Simulation summary

Within SevenNet-l3i5 (machine-learned potential), Pb4SSeTe2 (Pmm2) is found to have an energy of formation of -0.47 eV per atom. Within SevenNet-l3i5 (machine-learned potential), the (100) face of MnGaGe (P4/nmm) (film 5.9 angstroms in thickness) is found to have a surface energy of 0.78 J/m². A Zn-for-Ga substitution (ZnGa) in a sheet of GaS (1 out of 18) was studied in PBEsol, where its net spin moment of the cell equals 1 μB and its largest spin moment on one atom equals 0.118 μB. Fe2Ni2Tl2TeS3 (C2) was studied in LDA (remark: not the ground state; doubtful: it includes the strain energy of another functional's geometry), where its energy of formation equals -0.37 eV per atom. Within PBEsol, the (001) face of Sc2GaN3 (I4/mmm) (film 6.6 angstroms in thickness) is found to have a mean distance to the nearest neighbour of 2.098 Å, a distance between the film's outermost nuclei of 4.231 Å and a shortest distance between two atoms of 2.079 Å. Within optB88-vdW, a nanosheet of 2H-WTe2 (3 monolayers) is found to have a cleavage energy of 0.40 J/m². Within PBE, FeNiB2 (I-4m2) is found to have a density of states within about 0.4 eV of the Fermi level of 0.536 states/eV per atom, a spin polarisation near the Fermi level of -38.42 % and a largest spin moment on one atom of 1.019 μB. Within PBEsol, WTeMo2O12 (Cm) (remark: doubtful) is found to have a mean electronic relative permittivity of 5.967 and a long-wavelength refractive index (mean over directions) of 2.443. P substituting for Se in a sheet of HfZr2Se6 (1 in 24) was studied in PBEsol, where its work function equals 5.77 eV. The (11-20) face of InAlPSb (P3m1) (film 4.3 angstroms in thickness) was studied in r2SCAN, where its electron affinity equals 3.63 eV. Within LDA, the (001) face of beta-FeB (Pnma) (film 4.0 angstroms in thickness) (remark: doubtful: it includes the strain energy of another functional's geometry) is found to have a surface energy of 3.41 J/m². Ga4Al3InO12 (R3) was studied in PBE, where its energy of mixing from GaAlO3 and GaInO3 in the R-3 structure equals 32.60 meV/atom.